* WV [Cmmm], ε_biax = -4.5% in the (001) plane: DFT-PBE distance from W to its farthest first-shell neighbor 2.698 angstrom, strain component in the direction normal to (001) 5.140 %